{"compound": "(-111)-oriented monoclinic HfO2 after surface hydroxylation (2.3 × 10¹⁴ terminal and 2.3 × 10¹⁴ bridging OH groups/cm²)", "system": "surface O atom (bonded to Hf, and to P of the adsorbate; 0.1 Å above the adsorbate-free surface's top heavy atom) beside reacted PCl3 (split into Cl2P (on Hf and O) and Cl (on Hf)), coverage 0.76 per nm²", "method": "r2SCAN ΔSCF on r2SCAN+rVV10 geometries", "remark": "its lab check passed, but had no case like this; other products may be lower", "O 1s binding energy (referenced to the vacuum level of the adsorbate-free surface, calibrated to one measured line) [eV]": 536.67, "O 1s relative binding energy (substrate line set to zero) [eV]": 1.47, "O 1s BE shift from the substrate line (initial-state part only) [eV]": 0.79, "ΔBE_final(O 1s) vs. substrate peak [eV]": 0.68}
{"compound": "bare α-quartz SiO2(0001) surface closed by Si–O–Si bridges", "system": "surface O atom (bonded to Si, and to Si of the adsorbate; 0.7 Å above the adsorbate-free surface's top heavy atom) beside the adsorbed product of the step SiMe3(NMe2) → SiMe3* + NMe2*, coverage 0.70 per nm²", "method": "PBEsol ΔSCF on r2SCAN+rVV10 geometries", "remark": "its lab check passed, but had no case like this; the product may have lower forms", "O 1s binding energy (referenced to the vacuum level of the adsorbate-free surface, calibrated to one measured line) [eV]": 537.45, "O 1s relative binding energy (substrate line set to zero) [eV]": -0.83}